crystal	space group	functional	shear modulus [GPa]	Young's modulus [GPa]	Poisson ratio	density [g/cm³]	hydrostatic bulk modulus [GPa]	universal anisotropy index
Al2InAs3	Cc	r2SCAN+rVV10	38.7	98.4	0.27	4.48	71.4	0.59